{"formula": "amorphous WO3 with 4.1 OH per nm² (a model of tungsten's native oxide)", "case": "reaction O-H* + SiMe2(NMe2)2 → O-SiMe2(NMe2)* + HNMe2 (with further changes of bonds; SiMe2(NMe2)2 = bis(dimethylamino)dimethylsilane), 1.46 nm² cell, gas at 10 Pa", "xc": "transition-state theory on HSE06-D3(BJ)//r²SCAN+rVV10", "remark": "r2SCAN+rVV10 missed its lab check on sticking probabilities; a lower path may exist; one patch of a glass that a learned potential made; other bonds change too; the saddle may be that of another motion", "log10 of the net turnover frequency in s⁻¹ at 150 °C, neglecting competing reactions": 4.3, "log10 of the net turnover frequency in s⁻¹ at 250 °C, neglecting competing reactions": 4.3, "log10 of the net turnover frequency in s⁻¹ at 350 °C, neglecting competing reactions": 4.2, "log10 of the net turnover frequency in s⁻¹ at 450 °C, neglecting competing reactions": 4.2}
{"formula": "NbI5 + N2H4 → Nb(NH2NH)I4 + HI (gas-phase protonolysis)", "xc": "ωB97X-D3(BJ)", "entropy of the singlet transition state for step 1 of 2 relative to the separated reactants at 298 K and 1 bar [J/(mol K)]": -201.5, "ZPE(TS) − ΣZPE(separated reactants) for step 1 of 2 on the singlet path [kJ/mol]": 8.3}
{"formula": "decomposition of adsorbed COH to adsorbed OH and adsorbed atomic carbon on Si-terminated Mo3Si(110)", "xc": "harmonic transition-state theory on RPBE//rev-vdW-DF2", "200 °C forward rate constant, log10(k/s⁻¹)": 2.4, "300 °C forward rate constant, log10(k/s⁻¹)": 4.2, "400 °C forward rate constant, log10(k/s⁻¹)": 5.4, "log10 of the reverse rate coefficient in s⁻¹ per surface site at 300 °C, for unit coverages of the reacting species": 0.2}
{"formula": "GaP", "case": "Co_{i}", "xc": "HSE06", "remark": "a lower state may be missing; this method missed its lab check", "max. stable charge state q [e]": 1}
{"formula": "a-GaZnO (Ga:Zn = 2:1)", "case": "Zn atom (bonded to 5 O; 3.75 Å from the defect) at an O vacancy (charge 0; the missing O was bonded to 3 Ga; nearest metals Ga at 1.6 Å, Ga at 1.7 Å, Ga at 2.4 Å, Ga at 2.8 Å and Zn at 3.1 Å)", "xc": "LAK on r²SCAN geometries", "remark": "such values missed their lab check; a learned potential made the glass; includes a lasting rearrangement of the glass", "nuclear quadrupole coupling constant C_Q of ⁶⁷Zn [MHz]": 29.4}
{"formula": "amorphous TiO2 with 4.1 OH per nm²", "case": "bis(cyclopentadienyl)dimethylhafnium adsorbed, 1.46 nm² cell, gas at 10 Pa", "xc": "transition-state theory on ωB97M-V//r²SCAN+rVV10", "remark": "not checked against measurements; one patch of a glass that a learned potential made", "log10 of the equilibrium site occupancy (fraction of sites) by the intact molecule at 250 °C, neglecting reactions": -3.5}
{"formula": "diamond (C)", "case": "Na_{C}, neutral defect with 3 unpaired electrons", "xc": "r²SCAN", "remark": "rough, as a distortion around the defect is nearly unstable", "on-site force constant of Na along the softest direction [eV/Å²]": 17.7, "middle eigenvalue of the on-site force-constant matrix of Na [eV/Å²]": 17.7, "maximum principal value of the onsite force-constant tensor Φ_ii of the sodium atom [eV/Å²]": 18.7}
{"formula": "a 5-atom Cu cluster on α-cristobalite SiO2(101) with 4.9 Si-H per nm²", "case": "lowest flat-lying form", "xc": "r²SCAN+rVV10", "remark": "the program warned about an electronic state; the flat form may be barely stable, or a saddle; the flat form isn't level", "r_min(Cu-Cu) within the cluster [angstrom]": 2.29, "minimum distance to surface H atoms [angstrom]": 1.67, "Q_Bader of the cluster [e]": 0.04, "total Hirshfeld spin moment of the cluster [Bohr magnetons]": 1.0, "E_adh, frozen free-cluster reference (positive = bound) [eV]": 1.12}